DFT results

We ran r2SCAN+rVV10 on InBaAs (space group No. 62) and found that its bulk modulus is 40 GPa.